1. zinc silicon nitride in No. 156, (0001)-plane biaxial strain: -0.75%: vdW-DF-cx average volume per atom 10 Å³/atom
2. Bi1 Sb3 Se2 Te4 in No. 44: GGA-PBEsol formation energy from the elements 0.0 eV atom⁻¹
3. Fe1 Mn1 O1 S1 in No. 160: GGA-PBEsol total magnetic moment per atom 1.8 μB/atom
4. Au4 La1 O8 Rb1 in No. 82: WC (remark: doubtful: the k-points may have missed a band edge, or a crossing of bands) electron band mass 1.38 m_0